Q: What does r²SCAN+rVV10 give for orthorhombic Rb3K4O2I3 (space group Immm, orthorhombic)?
A: The formation energy is -1.46 eV per atom.

Task: estimate the DFT (r2SCAN) result for YMnGa4 (space group Cmcm).
Answer: formation energy -0.41 eV per atom

Q: What does r²SCAN+U give for monoclinic NiP2O6 (space group C2/c, monoclinic)?
A: The formation energy is -2.22 eV per atom.

Q: What does DFT (r2SCAN) give for rhombohedral Sc3Co8Zn (space group R3m, rhombohedral)?
A: The formation energy is -0.22 eV per atom.

Q: What does DFT (r2SCAN) give for monoclinic Ba2Zn3F10 (space group C2/m, monoclinic)?
A: The formation energy is -3.25 eV per atom.

Task: estimate the r²SCAN+rVV10 result for orthorhombic AcIBr2 (space group Cmcm, orthorhombic).
Answer: formation energy -2.21 eV per atom

Q: What does DFT (r2SCAN) give for rhombohedral Zr2CoZn3 (space group R-3m, rhombohedral)?
A: The formation energy is -0.29 eV per atom.

Q: What does DFT (r2SCAN) give for monoclinic Mg2RhIr (space group Cm, monoclinic)?
A: The formation energy is -0.40 eV per atom.

Task: estimate the DFT (r2SCAN) result for ScTi (space group Pbcm).
Answer: formation energy 0.05 eV per atom

Task: estimate the r²SCAN+rVV10 result for trigonal Ga2CrTe4 (space group P-3m1, trigonal).
Answer: formation energy -0.38 eV per atom

Task: estimate the DFT (r2SCAN) result for hexagonal Tb2Mn3Cu9P7 (space group P-6, hexagonal).
Answer: formation energy -0.58 eV per atom

Q: What does DFT (r2SCAN) give for hexagonal Sc5Ga3Al (space group P6_3/mcm, hexagonal)?
A: The formation energy is -0.57 eV per atom.